{"compound": "GaAs (111)A (clean, 2x2 reconstruction)", "system": "neutral S atom on As's site, 1.66 nm² slab cell", "method": "HSE06-D3(BJ)//r²SCAN+rVV10", "remark": "r2SCAN+rVV10 missed its lab check; may include the trapping of the dopant's carrier", "segregation energy from the sixth atomic layer to the second atomic layer (a threefold site) (negative if favourable) [eV]": -0.67}